Calculated properties

Q: What does r2SCAN-L give for orthorhombic LaPb₂ (Cmmm)?
A: The near-Fermi-level density of states (DOS, window half-width ≈ 0.2 eV) is 0.534 states/eV per atom.

Task: estimate the MS1 result for Ti3Ga4 (Immm) (+2% uniaxial strain along [100]).
Answer: near-Fermi-level density of states (DOS, window half-width ≈ 0.2 eV) 0.514 states/eV per atom

Q: What does HSE06 hybrid DFT give for tetragonal Mg₅Pd₄Pt (P4/mmm) (remark: doubtful)?
A: The near-Fermi-level density of states (DOS, window half-width ≈ 0.2 eV) is 0.230 states/eV per atom.

Q: What does r2SCAN+rVV10 give for orthorhombic CoTiV₂ (Immm)?
A: The near-Fermi-level density of states (DOS, window half-width ≈ 0.2 eV) is 0.806 states/eV per atom and the ⟨vF⟩ is 3.025 10⁵ m/s.

Task: estimate the AM05 result for rhombohedral Ir₃Sc₄ (R-3m).
Answer: near-Fermi-level density of states (DOS, window half-width ≈ 0.2 eV) 0.590 states/eV per atom

Task: estimate the HSE06+D3(BJ) result for trigonal S₃Se₂TeTi₃ (P3m1) (using the Mo₃S₃Se₂Te cell parameters).
Answer: near-Fermi-level density of states (DOS, window half-width ≈ 0.2 eV) 0.270 states/eV per atom

Task: estimate the GGA-PBEsol result for tetragonal InNiPt₆ (P4/mmm) ((100) in-plane biaxial strain of +1%).
Answer: near-Fermi-level density of states (DOS, window half-width ≈ 0.2 eV) 1.259 states/eV per atom, ΔE vs. the undeformed cell 2.200 meV/atom and mean in-plane normal stress in the tension-positive convention 2.223 GPa

Q: What does r2SCAN meta-GGA give for Nb2AgCo3 (R-3m) (remark: doubtful: the average over energy may be far from the value at the Fermi level itself, and can even change the other way)?
A: The near-Fermi-level density of states (DOS, window half-width ≈ 0.2 eV) is 1.414 states/eV per atom.

Q: What does GFN1-xTB (tight binding) give for orthorhombic C₃Ge₂Si₄Sn (Imm2) ((100) biaxial strain, ε∥ = +1%, ε⊥ = 0)?
A: The near-Fermi-level density of states (DOS, window half-width ≈ 0.2 eV) is 0.155 states/eV per atom, the ΔE vs. the undeformed cell is 1.617 meV/atom and the mean in-plane normal stress in the tension-positive convention is 1.473 GPa.

Q: What does GGA-PBEsol give for MoCr2Ge (Ama2)?
A: The near-Fermi-level density of states (DOS, window half-width ≈ 0.2 eV) is 0.709 states/eV per atom.

Task: estimate the r2SCAN meta-GGA result for monoclinic Al₂Ti₂W (C2/m) ((001) in-plane biaxial strain of -2.4%).
Answer: near-Fermi-level density of states (DOS, window half-width ≈ 0.2 eV) 0.593 states/eV per atom, ΔE vs. the undeformed cell 18.36 meV/atom and mean in-plane normal stress in the tension-positive convention -8.069 GPa

Task: estimate the vdW-DF-cx result for hexagonal BCr (P6₃/mmc).
Answer: near-Fermi-level density of states (DOS, window half-width ≈ 0.2 eV) 0.680 states/eV per atom and ⟨vF⟩ 2.832 10⁵ m/s

Task: estimate the DFT-LDA result for trigonal C₄Mo₃Ti₃ (P3m1).
Answer: near-Fermi-level density of states (DOS, window half-width ≈ 0.2 eV) 0.735 states/eV per atom

Q: What does DFT-LDA give for hexagonal BaCo₃Cu₂ (P6/mmm)?
A: The near-Fermi-level density of states (DOS, window half-width ≈ 0.2 eV) is 1.062 states/eV per atom, the spin polarization near EF is -72.52 % and the largest local magnetic moment (spin contribution) is 1.313 μ_B.

Task: estimate the HSE06 hybrid DFT result for Mo3Co4Sn2 (P-3m1) (+3.38% shear strain between [1-100] and [0001]).
Answer: near-Fermi-level density of states (DOS, window half-width ≈ 0.2 eV) 0.381 states/eV per atom, spin polarization near EF 32.83 %, largest local magnetic moment (spin contribution) 1.856 μ_B, ΔE vs. the undeformed cell 4.010 meV/atom and τ 2.631 GPa

Q: What does GGA-PBEsol give for orthorhombic Co₃Ir₃TaW (Amm2)?
A: The near-Fermi-level density of states (DOS, window half-width ≈ 0.2 eV) is 0.683 states/eV per atom, the spin polarization near EF is 3.55 % and the largest local magnetic moment (spin contribution) is 0.163 μ_B.